| formula | symmetry | functional | remark | result |
|---|---|---|---|---|
| Nb2V4MoMn | Cmmm | SevenNet-0 (machine-learned potential) | - | shear modulus (Hill average) 26.07 GPa; Young's modulus (Hill average) 74.93 GPa; highest zone-centre vibration of the computed cell 242.3 cm⁻¹; energy of mixing from Nb6MoMn and V6MoMn in the Cmmm structure 4.294 meV/atom; Poisson's ratio (Hill average) 0.437; longitudinal speed of sound in a polycrystal 5.485 km/s |
| Li2CuSbS4 | Pc | PET-OMAD-S (machine-learned potential) | - | shear modulus (Hill average) 15.16 GPa; Young's modulus (Hill average) 40.21 GPa; highest zone-centre vibration of the computed cell 379.8 cm⁻¹; energy of mixing from Cu3SbS4 and Li3SbS4 in the Pmn21 structure 3.629 meV/atom; Poisson's ratio (Hill average) 0.326; longitudinal speed of sound in a polycrystal 4.221 km/s |
| Pt8Cu | I4/mmm | EAM (force field) | - | shear modulus (Hill average) 72.40 GPa; Young's modulus (Hill average) 200.0 GPa; elastic constant C11 386.7 GPa; elastic constant C12 205.5 GPa; elastic constant C13 246.4 GPa; elastic constant C33 350.3 GPa |
| RhCo | P4/mmm | PET-OMat-S (machine-learned potential) | - | shear modulus (Hill average) 118.7 GPa; Young's modulus (Hill average) 225.0 GPa; elastic constant C11 246.0 GPa; elastic constant C12 -87.35 GPa; elastic constant C13 30.33 GPa; elastic constant C33 179.3 GPa |
| Ta2Fe3Ga | P63/mmc | SevenNet-l3i5 (machine-learned potential) | - | shear modulus (Hill average) 48.61 GPa; Young's modulus (Hill average) 133.8 GPa; elastic constant C11 277.9 GPa; elastic constant C12 146.2 GPa; elastic constant C13 123.4 GPa; elastic constant C33 274.4 GPa |
| KMgSbBr5Cl | P1 | PET-OMat-S (machine-learned potential) | - | shear modulus (Hill average) 5.42 GPa; Young's modulus (Hill average) 14.24 GPa; highest zone-centre vibration of the computed cell 254.2 cm⁻¹; energy of mixing from KMgSbCl6 and KMgSbBr6 in the P312 structure -0.058 meV/atom; Poisson's ratio (Hill average) 0.314; longitudinal speed of sound in a polycrystal 2.492 km/s |
| MgHg2SSe2 | P1 | PET-OMat-S+D3(BJ) (machine-learned potential) | - | shear modulus (Hill average) 14.25 GPa; Young's modulus (Hill average) 39.05 GPa; Poisson's ratio (Hill average) 0.370; longitudinal speed of sound in a polycrystal 3.308 km/s; transverse speed of sound in a polycrystal 1.502 km/s; elastic Debye temperature 168.1 K |
| SnPtS2Se2 | C2/m | PET-OMat-S+D3(BJ) (machine-learned potential) | doubtful: it relaxed to a cell whose proportions differ from the given one's by over 8% | shear modulus (Hill average) 27.94 GPa; Young's modulus (Hill average) 70.36 GPa; Poisson's ratio (Hill average) 0.259 |
| SrCaCuSb | I-4m2 | PBEsol | - | shear modulus (Hill average) 23.65 GPa; Young's modulus (Hill average) 59.56 GPa; energy of mixing from Sr2CuSb and Ca2CuSb in the Fm-3m structure 13.39 meV/atom; Poisson's ratio (Hill average) 0.259; longitudinal speed of sound in a polycrystal 3.873 km/s; transverse speed of sound in a polycrystal 2.209 km/s |
| Zr2TiGa2 | P4/mbm | PET-OMat-S (machine-learned potential) | - | shear modulus (Hill average) 62.96 GPa; Young's modulus (Hill average) 158.7 GPa; elastic constant C11 179.3 GPa; elastic constant C12 60.96 GPa; elastic constant C13 89.84 GPa; elastic constant C33 153.2 GPa |
| Hf5VNb2Co4 | I4/mmm | SevenNet-0 (machine-learned potential) | - | shear modulus (Hill average) 19.96 GPa; Young's modulus (Hill average) 57.42 GPa; highest zone-centre vibration of the computed cell 158.5 cm⁻¹; Poisson's ratio (Hill average) 0.438; longitudinal speed of sound in a polycrystal 3.983 km/s; transverse speed of sound in a polycrystal 1.321 km/s |
| Hf5CN4 | C2/m | MACE-MPA-0 (machine-learned potential) | - | shear modulus (Hill average) 156.1 GPa; Young's modulus (Hill average) 394.7 GPa; Poisson's ratio (Hill average) 0.264; longitudinal speed of sound in a polycrystal 5.996 km/s; transverse speed of sound in a polycrystal 3.393 km/s; elastic Debye temperature 493.9 K |
| Ga2AlAsTeS2 | Cm | PBEsol | - | shear modulus (Hill average) 24.16 GPa; Young's modulus (Hill average) 61.26 GPa; highest zone-centre vibration of the computed cell 376.4 cm⁻¹; energy of mixing from Ga2AlAsTe3 and Ga2AlAsS3 in the Cm structure 34.60 meV/atom; Poisson's ratio (Hill average) 0.268; longitudinal speed of sound in a polycrystal 4.202 km/s |
| Sc2NiIn2Sn4 | Cmmm | PET-OMat-S (machine-learned potential) | - | shear modulus (Hill average) 36.53 GPa; Young's modulus (Hill average) 92.45 GPa; Poisson's ratio (Hill average) 0.266; longitudinal speed of sound in a polycrystal 4.053 km/s; transverse speed of sound in a polycrystal 2.290 km/s; elastic Debye temperature 268.2 K |
| Fe2Pd2Ni3Pt3 | P1 | EAM (force field) | - | shear modulus (Hill average) 52.19 GPa; Young's modulus (Hill average) 144.2 GPa; highest zone-centre vibration of the computed cell 252.5 cm⁻¹; energy of mixing from FePdNi3 and FePdPt3 in the P-1 structure -44.26 meV/atom; Poisson's ratio (Hill average) 0.382; longitudinal speed of sound in a polycrystal 4.397 km/s |
| Mg2SiGeO6 | C2/m | rigid-ion Morse (force field) | - | shear modulus (Hill average) 71.94 GPa; Young's modulus (Hill average) 193.1 GPa; highest zone-centre vibration of the computed cell 877.1 cm⁻¹; energy of mixing from MgSiO3 and MgGeO3 in the Cmcm structure 4.550 meV/atom; Poisson's ratio (Hill average) 0.342; longitudinal speed of sound in a polycrystal 8.153 km/s |
| MgCu2SiSe3Te | Cm | PET-OMat-S (machine-learned potential) | - | shear modulus (Hill average) 22.82 GPa; Young's modulus (Hill average) 60.22 GPa; Poisson's ratio (Hill average) 0.320; longitudinal speed of sound in a polycrystal 4.264 km/s; transverse speed of sound in a polycrystal 2.195 km/s; elastic Debye temperature 254.2 K |
| BaPdAg2In4 | R-3m | PET-MAD-S 1.6 (machine-learned potential) | - | shear modulus (Hill average) 19.55 GPa; Young's modulus (Hill average) 52.25 GPa; elastic constant C11 102.0 GPa; elastic constant C12 48.69 GPa; elastic constant C13 31.56 GPa; elastic constant C33 67.61 GPa |
| Ti3W3Al2 | R32 | SevenNet-l3i5 (machine-learned potential) | - | shear modulus (Hill average) 67.73 GPa; Young's modulus (Hill average) 179.3 GPa; elastic constant C11 262.8 GPa; elastic constant C12 127.7 GPa; elastic constant C13 123.9 GPa; elastic constant C33 247.6 GPa |
| IrCo4 | I4/mmm | PET-OMat-S (machine-learned potential) | - | shear modulus (Hill average) 106.9 GPa; Young's modulus (Hill average) 267.8 GPa; elastic constant C11 349.7 GPa; elastic constant C12 63.95 GPa; elastic constant C13 142.7 GPa; elastic constant C33 231.8 GPa |
| Hf6FeAs2 | P-62m | PET-OMat-S (machine-learned potential) | - | shear modulus (Hill average) 62.54 GPa; Young's modulus (Hill average) 162.0 GPa; elastic constant C11 206.6 GPa; elastic constant C12 86.30 GPa; elastic constant C13 104.6 GPa; elastic constant C33 180.4 GPa |
| Fe5Pt3Pd2 | P4/mmm | EAM (force field) | - | shear modulus (Hill average) 57.95 GPa; Young's modulus (Hill average) 158.1 GPa; elastic constant C11 298.1 GPa; elastic constant C12 122.3 GPa; elastic constant C13 175.0 GPa; elastic constant C33 214.7 GPa |
| Ga4NPAs2 | I-42m | r2SCAN | - | shear modulus (Hill average) 58.45 GPa; Young's modulus (Hill average) 145.3 GPa; elastic constant C11 148.9 GPa; elastic constant C12 67.79 GPa; elastic constant C13 67.74 GPa; elastic constant C33 145.4 GPa |
| NbNiSn | F-43m | MACE-MPA-0 (machine-learned potential) | - | shear modulus (Hill average) 78.09 GPa; Young's modulus (Hill average) 202.8 GPa; elastic constant C11 270.0 GPa; elastic constant C12 116.5 GPa; elastic constant C44 78.99 GPa; Poisson's ratio (Hill average) 0.298 |